Simulation summary

r2SCAN gives the N–Ga complex (N_O–Ga_Al) in sapphire (alumina) (charge +4, C1 symmetry, atom: the defect's N, with 2 O and 2 Al as neighbours) an on-site IFC along the stiffest principal axis (rest of the lattice fixed) of 36.2 eV/Å², an on-site force constant along the intermediate principal axis (all other atoms fixed) of 27.2 eV/Å² and a smallest eigenvalue of the on-site force-constant matrix with all other atoms held fixed of 10.6 eV/Å².
PBEsol gives the N–In complex (N_Ge–In_Ge) in germanium-I (at the measured lattice, charge 0, C3v symmetry, local vibrational mode: the 2nd highest of 2) a harmonic wavenumber for a supercell of 64 lattice sites with single-k-point sampling of 407 cm^-1.
rev-vdW-DF2 gives AlH(CH3)2 adsorbed on Al-terminated RuAl(100) precovered with 5.6 Cl per nm² (1.07 nm² cell) (remark: the search may have missed a lower arrangement of the layer) a nearest-neighbour distance from adsorbate Al to surface Al of 2.61 angstrom, a closest Al(ads)–Ru(surf) contact of 2.72 angstrom, a closest C(ads)–Al(surf) contact of 2.23 angstrom, a closest H(ads)–Al(surf) contact of 1.70 angstrom, a longest Al–C bond in the adsorbed species of 2.11 angstrom and an Al–H bond distance in the adsorbate of 1.76 angstrom.
r2SCAN gives a near-interface V_Ga-H defect in a pseudomorphic Al0.25Ga0.75N/GaN(0001) heterostructure (4.2 Å into the Al0.25Ga0.75N from interface 1, the Ga face, (0001), of GaN against Al0.25Ga0.75N) (remark: one site in one model; one charge is only metastable; the defect moves or rebonds away from this site; the same calculation in HSE06 missed its lab check) a Fermi level position above the GaN VBM where the stable charge state changes between +4 and +3 of -0.03 eV.
HSE06 gives an O vacancy near the interface in HfO2/SiO2/Si(001) (within amorphous SiO2, 2.3 Å from interface 3 (second SiO2/HfO2 boundary), 2 Si neighbours at the site) (remark: one site in one model; one charge is only metastable; not converged with the cell's size; this method missed its lab check) a +1/0 trap level above the silicon valence band edge of -1.05 eV, a (+1/0) charge transition level below the CBM of Si of 2.18 eV, a (+1/0) charge transition level above the a-HfO2 VBM of 2.16 eV, an E_C − E_t (+1/0, a-HfO2) of 3.39 eV, a (+1/0) charge transition level above the a-SiO2 VBM of 2.77 eV and an E_C − E_t (+1/0, a-SiO2) of 4.70 eV.
LAK on r2SCAN geometries gives an O atom (bonded to 4 Ga; 3.63 Å from the defect) at an O vacancy (charge 0; the missing O was bonded to 3 Ga; nearest metals Ga at 1.7 Å, Ga at 1.7 Å, Ga at 2.1 Å, Ga at 3.1 Å and Ga at 3.2 Å) in non-crystalline Ga2O3 (remark: such values missed their lab check; a learned potential made the glass; the sign means little, as η is near 1) a C_Q (e²qQ/h) of ¹⁷O of -2.20 MHz.
r2SCAN+rVV10 on r2SCAN geometries predicts that one impact of a neutral 25 eV Ar atom on (101) face of α-cristobalite SiO2, hydroxylated with 4.9 single silanols per nm², then loaded with 4.9 HCl per nm² (incident along the normal, aimed at a point 0.1 Å from the highest Si atom, on a line that passes 1.42 Å from Cl 2.3 Å above the top and 0.07 Å from H 0.8 Å above the top, slab at 0 K, at the moment of the greatest force on the projectile) (remark: not checked against measurements; one trajectory, not a mean) has an E_pot relative to the resting slab plus the isolated projectile of 5.67 eV.
HSE06 gives vanadium on W's site in free-standing monolayer WSi2N4 (remark: such sites, shapes and spins missed their lab check) a spin magnetic moment per supercell, charge state 0 of 1 μB, a nearest-neighbour V–N distance in charge state 0 of 2.06 angstrom, a Bader charge of the V atom in charge state 0 of 1.70 e, a spin magnetic moment per supercell, charge state -1 of 0.0 μB, a nearest-neighbour V–N distance in charge state -1 of 2.05 angstrom and a Bader charge of the V atom in charge state -1 of 1.70 e.
RPBE ΔSCF on r2SCAN+rVV10 geometries gives a C atom (in CO; bonded to O, and to 2 Pt of the surface) of the adsorbed product of the step CoCp(CO)2 → Co(C5H5)(CO)* + CO* on clean (111) surface of platinum (at a coverage of 0.94/nm²) (remark: not checked against measurements; not fully relaxed in its magnetic state; the product may have lower forms) a vacuum-referenced C 1s binding-energy shift ΔE_b (adsorbate-free work function φ added) from C attached to O and Co in gaseous (η⁵-C₅H₅)Co(CO)₂ of -1.05 eV.
HISS predicts that the H interstitial at SiO2/polar Al0.25Ga0.75N interfaces (2.4 Å from interface 2 into the amorphous SiO2 layer, N-polar Al0.25Ga0.75N(000-1) in contact with a-SiO2, +1 charge state bonded to 1 O, -1 charge state bonded to 1 Ga) (remark: one site in one model; shallow levels aren't counted; its depth differs with its charge) has an energetically favoured charge state with E_F at the top of the Al0.25Ga0.75N valence band of 1 e and a most stable defect charge when the Fermi energy is at the bottom of the Al0.25Ga0.75N conduction band of -1 e.
r2SCAN gives an In atom (bonded to 4 O at 2.06 to 2.15 Å) in amorphous In-Ga-Zn oxide (In:Ga:Zn = 10:1:1) (defect-free, quenched sample 6) (remark: such values missed their lab check, which had only other elements; a learned potential made the glass) a ¹¹⁵In NQCC (C_Q) of 308 MHz and an EFG asymmetry parameter η of 0.36.
r2SCAN predicts that 1.3×10²¹ cm⁻³ V-doped SiC (polytype 4H, P63mc, C-site dopant fraction 2.78%) (periodic dopant array (neutral), hexagonal site, first shell 4 Si, lattice not relaxed for doping (undoped r2SCAN), Cs point group at the site, without SOC) (remark: not checked against measurements; another form is close in energy, and other methods may prefer it) has a calculated mean energy of the 2nd-lowest spin-minority impurity band within the band gap above the VB edge of 0.88 eV, a calculated lowest energy of the second-lowest minority-spin intragap impurity band above the VB edge of 0.72 eV, a calculated upper edge of the second-lowest minority-spin in-gap impurity band relative to the VBM of 1.12 eV, an occupancy of the second-lowest minority-spin band of impurity states in the forbidden gap of 100 %, a localisation on V of the second-lowest minority-spin in-gap impurity band of 46 % and a projection of the second-lowest minority-spin in-gap impurity band onto the atoms adjacent to V of 22 %.
PBE0-D3(BJ)/SMD//B3LYP-D4 predicts that F⁻ attack on a Si(OSiH3)(OH)2-OSiH3 cluster representing SiO2 with Si–O bond rupture in aqueous medium (with 6 extra explicit water molecules and 1 M etchant, via an associative route) (remark: this method missed its lab check) has a relative Gibbs energy of the pre-reactive complex (25 °C, separated reactants as zero) of -0.4 kJ mol⁻¹, a relative Gibbs energy of TS1 (Si-F formation, 25 °C, separated reactants taken as zero) of 33.6 kJ mol⁻¹, a free energy ΔG of the reaction intermediate referenced to infinitely separated reactants (adduct, 25 °C) of 20.1 kJ mol⁻¹, a G_rel(TS2) at 25 °C (Si–O bond rupture, isolated reactants = 0) of 59.0 kJ mol⁻¹ and a ΔG(separated reactants → product complex) at 25 °C of 13.7 kJ mol⁻¹.
HSE06 on r2SCAN+rVV10 geometries predicts that non-polar orthorhombic (Pbcn) Hf0.5Zr0.5O2 with Ta on 12.5% of the cation sites and N on 6.25% of the anion sites (stress-free, one quasi-random Hf14Zr14Ta4O60N4 cell) (remark: not checked against measurements) has a calculated electronic band gap (counting any defect levels) of 4.91 eV.
r2SCAN+rVV10//rev-vdW-DF2 predicts that the dissociation of adsorbed HCOOH into adsorbed CHOH and O on Mo(110) at an EtCp precoverage of 2.3 nm⁻² (supercell area of 1.75 nm²) (remark: not checked against measurements) has a reaction energy for separately adsorbed reactants and products of -1.33 eV.
r2SCAN+rVV10 predicts that the reaction Al-N + H2 → Al-H + H-N of one molecule with one Al-N bond in amorphous Al3O3N (at one 1.85 Å bond picked as typical, with the attacked Al bonded to 2 O and 2 N, and the leaving N to 4 Al at angles of 85°, 107° and 125° to the bond) (remark: a learned potential made the glass; the attacked bond doesn't fully break) has a calculated HOMO–LUMO gap of the transition-state cell at Γ of 3.74 eV and a calculated supercell band gap at Γ in the product state of 3.71 eV.